Task: estimate the r2SCAN result for orthorhombic BeHgS₂ [Pmc2₁].
Answer: electron effective mass 0.21 m_e

Q: What does MACE-MPA-0 (machine-learned potential) give for tetragonal CoRhW₂ [I4/mmm]?
A: The bulk modulus is 302 GPa.

Q: What does mTASK give for M'-type LuO₄Ta?
A: The computed smallest direct gap is 5.715 eV.

Task: estimate the PBEsol result for rhombohedral Mo₃PdSe₈ [R3̄].
Answer: formation energy -0.3 eV/atom

Task: estimate the PET-OMat-S (machine-learned potential) result for SnTaGe2 [Pmc21] (remark: doubtful: it relaxed to a cell whose proportions differ from the given one's by over 8%; without LO-TO splitting).
Answer: highest zone-center phonon 223 cm-1

Task: estimate the LDA result for rhombohedral AlBP₂ [R3m] (-1% uniaxial deformation along [0001]).
Answer: energy relative to the unstrained cell 1.381 meV/atom and uniaxial stress, positive in tension -2.763 GPa

Task: estimate the r2SCAN+D3(BJ) result for hexagonal AlBaInO₄ [P6₃].
Answer: mean electronic relative permittivity 3.193, long-wavelength refractive index (mean over directions) 1.787 and birefringence (extraordinary less ordinary index) -0.047

Task: estimate the r2SCAN result for monoclinic Cs₄Cu₄Se₃Te [Cm] (remark: doubtful).
Answer: hole mass (harmonic mean over directions) 0.584 m_e

Q: What does HSE06 give for trigonal AsGaIn₅Sb₅ [P3m1] (remark: doubtful: it includes the strain energy of another functional's geometry)?
A: The formation energy is -0.2 eV/atom.

Task: estimate the rVV10 result for trigonal Se₆SnTaZr [P3m1].
Answer: volume 25 Å³/atom

Task: estimate the BEEF-vdW result for delafossite CuFeO2 [R-3m].
Answer: density of states within about 0.2 eV of the Fermi level 0.590 states/eV per atom, mean Fermi velocity 1.392 10⁵ m/s, spin polarisation near the Fermi level -24.05 % and largest spin moment on one atom 3.929 μB
When it is measured, the ordered moment is 4.4 μB (delafosite, for Fe).

Task: estimate the r2SCAN-L result for monoclinic AuBaF₆K [C2].
Answer: computed smallest direct gap 1.659 eV

Task: estimate the r2SCAN+D3(BJ) result for trigonal CuGa₂Pd₂Sc [P3̄m1].
Answer: formation energy -0.6 eV/atom

Task: estimate the DD-r2SCANH result for tetragonal BiBrO₂Sn [I4mm].
Answer: computed smallest direct gap 2.807 eV

Q: What does WC give for rhombohedral AgPd₃ [R3̄m]?
A: The density of states within about 0.4 eV of the Fermi level is 1.011 states/eV per atom.

Task: estimate the MACE-MPA-0 (machine-learned potential) result for tetragonal AgCuO₄S [I4̄].
Answer: formation energy -1.0 eV/atom